First-principles data

With r2SCAN+rVV10 + transition-state theory with a kT/h prefactor, we obtain for regular network Hf-O bond near the interface of a-InGa$_{3}$Zn$_{2}$O$_{8}$ with an a-HfO$_{2}$ overlayer (3.0 Å into the amorphous HfO2 from interface 1, total charge 0, reaction: Hf-O + H2 → Hf-H + H-O) (remark: one path at one site in one model; the reactants have a lower arrangement; not checked against measurements) a log10 of the zero-point-corrected forward rate per second (at 125 °C) of 8.8 and a log10 of the zero-point-corrected forward rate per second (at 400 °C) of 10.7.
With PBE0-D3(BJ)//ωB97X-D3(BJ), we obtain for the product complex of the gas-phase ligand exchange ScCp3 + AlH3 → ScHCp2 + AlH2Cp (multiplicity: singlet) (remark: not checked against measurements) an enthalpy at 298 K relative to the separated reactants of -157.0 kJ/mol.
Calculations on the etch step (*Ge)2(*GeH)SiH + H(g) → (*Ge)(*GeH)SiH2 + *Ge• (H• breaking the Si-Ge back bond, from the Si side; Ge in place of three of the site's Si neighbours) on silicon (100)-(2×1) with a single hydrogen on each dimer atom (surface unit cell of 1.18 nm²) with r2SCAN+rVV10 yield a zero-point correction to the reaction energy (from the separated reactants to the product) of 0.19 eV.
Calculations on a free-standing (001) film of 6 cation layers cut from polar orthorhombic (Pca21) Hf0.5Zr0.5O2 (polar axis c, Hf and Zr in alternate planes, with 1 × (NH2⁻ added on the positive face and H⁺ added on the negative face) per 26 Å² cell) with HSE06 on r2SCAN+rVV10 geometries (remark: not checked against measurements; sensitive to the arrangement of H) yield a vacuum level at the polarization's positive face minus that at its negative face of -1.21 eV.
With ωB97M-V//ωB97X-D3(BJ), we obtain for the dissociation of gaseous ReO into Re and O atoms (remark: not checked against measurements; a ground state's spin is unsure; lacks the spin-orbit correction) a bond dissociation energy at 0 K of 4.77 eV.
Calculations on NH$_{2}$ adlayer on Si-terminated Mo$_{5}$Si$_{3}$(110) (1.01 nm² surface supercell) with optB88-vdW//rev-vdW-DF2 (remark: not checked against measurements; the surface itself rearranges) yield a mean formation energy per adsorbate (9.9 per nm², against NH3(g) and H2(g)) of -0.50 eV, a mean formation energy per adsorbate (11.9 per nm², against NH3(g) and H2(g)) of -0.39 eV, a mean formation energy per adsorbate (13.9 per nm², against NH3(g) and H2(g)) of -0.22 eV and a mean formation energy per adsorbate (15.9 per nm², against NH3(g) and H2(g)) of 0.05 eV.
Calculations on a substitutional tungsten impurity at the silicon site (W$_\text{Si}$) in zinc-blende Ge$_{0.5}$Si$_{0.5}$ (chemically ordered model, uncharged defects at 1E20/cm³, 2 unpaired e⁻ per defect) with r2SCAN + T-matrix and Boltzmann transport (remark: this method missed its lab check; leaves out scattering by the defect's spin or reorientation; the real, disordered material conducts heat much less well) yield a lattice thermal conductivity at 300 K (with only the defect's mass change) of 42.7 W/(m K) and a lattice thermal conductivity at 300 K (with only the defect's force-constant change) of 64.8 W/(m K).
With PBEsol (partly with r2SCAN force constants) + T-matrix and Boltzmann transport, we obtain for a substitutional rhodium impurity at the magnesium site (Rh$_\text{Mg}$) in rock-salt magnesium oxide (q = +1, n$_{def}$ = 1 × 10²⁰ cm⁻³, no scattering by free carriers) (remark: the same calculation in r2SCAN missed its lab check on dopants that give free carriers) a mean phonon-defect scattering rate from the mass change alone (2 THz) of 1.6 ns⁻¹, a mean phonon-defect scattering rate from the mass change alone (3 THz) of 17 ns⁻¹, a mean phonon-defect scattering rate from the mass change alone (4 THz) of 220 ns⁻¹, a mean phonon-defect scattering rate from the mass change alone (6 THz) of 78 ns⁻¹, a mean phonon-defect scattering rate from the mass change alone (8 THz) of 27 ns⁻¹ and a mean phonon-defect scattering rate from the mass change alone (12 THz) of 19 ns⁻¹.